O_i point defect near the interface of a-ZrO₂ on a-Al₂O₃, 2.6 Å deep in the a-Al₂O₃ layer measured from interface 2, with bonds to 2 Al and 1 O when charged +2, and to 3 Al when charged -2
functional: HISS
remark: one site in one model; a metastable level in HSE06; the same calculation in HSE06 missed its lab check
transition level above valence band of amorphous ZrO2 (+2/+1): 1.96 eV
transition level above valence band of amorphous ZrO2 (+1/0): 1.20 eV